Calculated properties

[r2SCAN] KNa2VSe4 (I-42m), (100) surface, 3.7 Å film: EA = 3.9 eV
[PBEsol] (010)-oriented Sc₂InN₃ surface (C2/c, No. 15), 9.6 Å thick layer: EA = 3.8 eV
[vdW-DF2] (010)-oriented Cd₄HgS₃Se₂ surface (R3m, No. 160), 4.2 Å thick layer: EA = 3.9 eV
[PBEsol] NdB3O6 (C2/c), (010) surface, 8.0 Å film: EA = 5.9 eV
[rMS-RPBEl] (100)-oriented CdZn₂STe₂ surface (I4̄m2, No. 119), 4.2 Å thick layer: EA = 3.2 eV
[r2SCAN] (110)-oriented Ba₂Zr₃O₈ surface (C2/m, No. 12), 5.7 Å thick layer: EA = 1.3 eV
[PBEsol] Nb3VN4 (P3m1), (11-20) surface, 6.2 Å film: EA = 4.1 eV
[HISS] Cs2TeCl4Br2 (I4/mmm), (100) surface, 3.8 Å film: EA = 3.2 eV
[HSE06] (112̄0)-oriented CsNaHgF₆ surface (P312, No. 149), 11.8 Å thick layer (remark: doubtful: this k-mesh is coarse for a metal): EA = 7.9 eV
[BEEF-vdW] (010)-oriented La₄Bi₂AsN₂ surface (C2/m, No. 12), 8.3 Å thick layer: EA = 3.1 eV
[EV93] Sb₂Te₃ (antimony tritelluride), two-dimensional crystal: EA = 3.8 eV
[HSE06] (101̄0)-oriented Cs₂LiCrBr₆ surface (P3̄m1, No. 164), 19.3 Å thick layer: EA = 3.4 eV
[r²SCAN+rVV10] Sc₂CF₂ (P3̄m1, No. 164), two-dimensional crystal, 4-layer: EA = 3.9 eV
[HSE06] CsIO₃ (caesium iodate) (Pmn2₁, No. 31), (100) slab, 13.1 Å thick layer: EA = 2.1 eV
[r2SCAN] (001)-oriented Ca₂BiF surface (P2₁/c, No. 14), 10.3 Å thick layer: EA = 2.3 eV
[HISS] (010)-oriented P₄N₆O surface (Pnnm, No. 58), 3.4 Å thick layer: EA = 4.4 eV